DFT results

HfW (space group Pm-3m) / G0W0 from r2SCAN / lifetime of electrons at 2 eV by G0W0 5.2 fs / inelastic mean free path of electrons at 2 eV by G0W0 3.7 nm / inelastic mean free path of electrons at 5 eV by G0W0 1.1 nm / lifetime of holes at 2 eV by G0W0 2.2 fs / inelastic mean free path of holes at 2 eV by G0W0 0.9 nm
Ga2Ta5C3 (space group R-3m, No. 166), start: r²SCAN / G0W0 from r2SCAN / lifetime of electrons at 2 eV by G0W0 9.8 fs / inelastic mean free path of electrons at 2 eV by G0W0 3.5 nm / lifetime of holes at 2 eV by G0W0 12.7 fs / inelastic mean free path of holes at 2 eV by G0W0 5.0 nm / inelastic mean free path of electrons at 5 eV by G0W0 0.7 nm
PdY2Se (space group Cmcm, No. 63) / G0W0 from r2SCAN / lifetime of electrons at 2 eV by G0W0 4.3 fs / inelastic mean free path of electrons at 2 eV by G0W0 1.5 nm / inelastic mean free path of electrons at 5 eV by G0W0 0.5 nm / lifetime of holes at 2 eV by G0W0 5.0 fs / inelastic mean free path of holes at 2 eV by G0W0 1.2 nm
Hf3GeN (space group Cmcm) / G0W0 from r2SCAN / lifetime of electrons at 2 eV by G0W0 8.9 fs / inelastic mean free path of electrons at 2 eV by G0W0 3.9 nm / inelastic mean free path of electrons at 5 eV by G0W0 0.7 nm / lifetime of holes at 2 eV by G0W0 5.0 fs / inelastic mean free path of holes at 2 eV by G0W0 1.3 nm
AuSr3 (space group Cmcm, No. 63), start: r²SCAN / G0W0 from r2SCAN / lifetime of electrons at 2 eV by G0W0 2.57 fs / inelastic mean free path of electrons at 2 eV by G0W0 0.7 nm / lifetime of holes at 2 eV by G0W0 1.8 fs / inelastic mean free path of holes at 2 eV by G0W0 0.6 nm / inelastic mean free path of electrons at 5 eV by G0W0 0.2 nm
InAg3Rb2 (space group Pmma, No. 51) / G0W0 from r2SCAN / lifetime of electrons at 2 eV by G0W0 6.1 fs / inelastic mean free path of electrons at 2 eV by G0W0 2.8 nm / inelastic mean free path of electrons at 5 eV by G0W0 0.7 nm / lifetime of holes at 2 eV by G0W0 4.4 fs / inelastic mean free path of holes at 2 eV by G0W0 1.3 nm
InAg6Mg3 (space group P2_1/m, No. 11) / G0W0 from r2SCAN / lifetime of electrons at 2 eV by G0W0 15.5 fs / inelastic mean free path of electrons at 2 eV by G0W0 12.0 nm / inelastic mean free path of electrons at 5 eV by G0W0 2.81 nm / lifetime of holes at 2 eV by G0W0 10.8 fs / inelastic mean free path of holes at 2 eV by G0W0 10.8 nm
GaCa4Si3 (space group Pmm2, No. 25) / G0W0 from r2SCAN / lifetime of electrons at 2 eV by G0W0 5.2 fs / inelastic mean free path of electrons at 2 eV by G0W0 2.05 nm / inelastic mean free path of electrons at 5 eV by G0W0 0.5 nm / lifetime of holes at 2 eV by G0W0 4.4 fs / inelastic mean free path of holes at 2 eV by G0W0 1.5 nm
AlZr4C3 (space group P6_3/mmc, No. 194), start: r²SCAN / G0W0 from r2SCAN / lifetime of electrons at 2 eV by G0W0 10.1 fs / inelastic mean free path of electrons at 2 eV by G0W0 4.3 nm / lifetime of holes at 2 eV by G0W0 13.8 fs / inelastic mean free path of holes at 2 eV by G0W0 3.9 nm / inelastic mean free path of electrons at 5 eV by G0W0 0.8 nm
IrNiB (space group Fdd2, No. 43) / G0W0 from r2SCAN / lifetime of electrons at 2 eV by G0W0 6.3 fs / inelastic mean free path of electrons at 2 eV by G0W0 2.34 nm / inelastic mean free path of electrons at 5 eV by G0W0 0.9 nm / lifetime of holes at 2 eV by G0W0 1.5 fs / inelastic mean free path of holes at 2 eV by G0W0 0.2 nm
Hf3Sb (space group I-4, No. 82) / G0W0 from r2SCAN / lifetime of electrons at 2 eV by G0W0 5.7 fs / inelastic mean free path of electrons at 2 eV by G0W0 0.9 nm / inelastic mean free path of electrons at 5 eV by G0W0 0.2 nm / lifetime of holes at 2 eV by G0W0 2.7 fs / inelastic mean free path of holes at 2 eV by G0W0 0.4 nm
Ca2Si3 (space group Cmcm) / G0W0 from r2SCAN / lifetime of electrons at 2 eV by G0W0 4.8 fs / inelastic mean free path of electrons at 2 eV by G0W0 2.5 nm / inelastic mean free path of electrons at 5 eV by G0W0 0.57 nm / lifetime of holes at 2 eV by G0W0 5.4 fs / inelastic mean free path of holes at 2 eV by G0W0 1.9 nm